Computed values

Calculations on an Os substitutional on Hf in monoclinic hafnium oxide (charge +2, spin 1, about C1 symmetry, nucleus: Hf with 7 O at 2.02 to 2.23 Å, 3.44 Å from the atom with the most spin) with HSE yield a net spin on the atom (in its Voronoi cell) of 0.003 electrons, a net p spin on the atom (in its PAW sphere) of 0.001 electrons and a net d spin on the atom (in its PAW sphere) of 0.002 electrons.
Calculations on a vanadium substitutional on Si complexed with a F interstitial defect in 4H-silicon carbide (4H polytype, charge -1, spin 1/2, on the hexagonal site of Si, about Cs symmetry, nucleus: V with 1 F at 1.89 Å and 4 C at 1.99 to 2.03 Å, part of the defect and with the most spin) with DD-PBE0 on HSE06 geometries (remark: a mean over unlike nuclei or directions) yield a net spin on the atom (in its Voronoi cell) of 0.992 electrons.